When Cs5Na6Sc36In27Te74 [R3] is calculated with r2SCAN+rVV10, the density is 5.46 g/cm3, the formation energy with respect to competing phases is 57 meV/atom, the E_coh is 3.92 eV/atom and the DOS at the Fermi level is 0.04 per eV per atom.
When CsInB2N2 [#187] is calculated with r2SCAN+rVV10, the density is 3.64 g/cm3, the formation energy with respect to competing phases is 63 meV/atom, the E_coh is 5.23 eV/atom and the DOS at the Fermi level is 0.35 per eV per atom.
We ran r2SCAN meta-GGA on Rh2Sn2I [#139] and found that its density is 7.70 g/cm3, its formation energy with respect to competing phases is 485 meV/atom, its E_coh is 3.72 eV/atom and its DOS at the Fermi level is 0.90 per eV per atom.
When half-Heusler hafnium nickel tin is calculated with r2SCAN+rVV10, the density is 10.64 g/cm3, the formation energy with respect to competing phases is -194 meV/atom and the E_coh is 5.72 eV/atom. When it is measured, the density is 10.5 g/cm³ (AgAsMg type, powder, X-ray density).